* La2MgZnTe5 (space group Cmc21): r2SCAN+rVV10 occupied Te 5s band center relative to the valence band maximum -10.76 eV, number of electrons in occupied 5p states per Te atom 4.8, occupied Te 5p band center relative to the valence band maximum -2.26 eV